1. LuO$_{8}$S$_{2}$Tl (space group R-3), gap: HSE06, wavelength: 589, thickness: 500: an independent-particle absorption spectrum with spin-orbit coupling (PBE, with HSE06's shift) calculated height of the onset of absorption above the band gap with spin-orbit coupling 0.61 eV, spread of the onset of absorption between polarisations with spin-orbit coupling 0.03 eV, absorption coefficient at 589 nm with spin-orbit coupling 0.00 per μm, limiting solar efficiency of a film 500 nm thick with spin-orbit coupling 0.0 %, refractive index at 589 nm with spin-orbit coupling 1.79, birefringence at 589 nm with spin-orbit coupling 0.001
2. AgAu$_{3}$Se$_{2}$ (space group R-3m), gap: HSE06, wavelength: 589, thickness: 500: an independent-particle absorption spectrum with spin-orbit coupling (r²SCAN, with HSE06's shift) calculated height of the onset of absorption above the band gap with spin-orbit coupling 0.41 eV, refractive index at 589 nm with spin-orbit coupling 4.19, birefringence at 589 nm with spin-orbit coupling 0.902